DFT results

GGA-PBE gives Mg2Cd3Hg3Te8 (P222, No. 16) a cell volume per atom of 36 Å³ per atom.

GGA-PBE gives TaNbO5 (I4mm, No. 107) a computed lowest direct band-gap energy E_dir of 1.275 eV.